Calculated properties

Calculations on a recoiling W atom in WS2 (tungsten disulfide) (2H, struck atom bonded to 6 S, 150-atom supercell, T = 0 K, r2SCAN+rVV10 lattice, kick direction near 3° off [10-10], 65° from pointing at a bonded neighbour, straight-line path 1.4 Å from the W atom 2.8 Å in front) with r²SCAN molecular dynamics (remark: not checked against measurements; the damage lies in a narrow window, as a stronger kick left none; from the kinematics of one head-on collision with a free atom) yield a threshold Xe ion energy for any lasting displacement damage of 35.2 eV and a threshold electron energy for any lasting knock-on damage of 1270 keV. Calculations on a recoiling Si atom in SiC (silicon carbide) (P6_3mc) (primary knock-on atom with 4 bonds to carbon on one of the crystallographically distinct 4H sites, supercell of 192 atoms at 0 K, launched in the [1 -0.61 -0.39 0.7] direction, 33° from head-on to a bonded atom, along a line missing the silicon atom 3.0 Å ahead by 0.7 Å) with r²SCAN molecular dynamics (remark: not checked against measurements; from the kinematics of one head-on collision with a free atom) yield a threshold Xe ion energy for any lasting displacement damage of 133 eV and a threshold electron energy for any lasting knock-on damage of 618 keV.